First-principles data

At the r2SCAN level, a vacancy of O next to a vacancy of O in HfSiO4 (I41/amd) (charge +2) (remark: such values missed their lab check) shows an initial-state O 1s binding-energy shift from the perfect crystal (mean over 2 atoms 2.5 Å from the defect's centre, the lower in value of 2 sorts there) of 0.76 eV, an initial-state O 1s binding-energy shift from the perfect crystal (mean over 2 atoms 2.5 Å from the defect's centre, the higher in value of 2 sorts there) of 0.90 eV, an initial-state O 1s binding-energy shift from the perfect crystal (mean over 2 atoms 3.0 Å from the defect's centre) of 1.04 eV, an initial-state O 1s binding-energy shift from the perfect crystal (mean over 4 atoms 3.7 Å from the defect's centre) of 0.79 eV, an initial-state O 1s binding-energy shift from the perfect crystal (mean over 2 atoms 4.0 Å from the defect's centre, the lower in value of 2 sorts there) of 0.54 eV and an initial-state O 1s binding-energy shift from the perfect crystal (mean over 2 atoms 4.0 Å from the defect's centre, the higher in value of 2 sorts there) of 0.85 eV.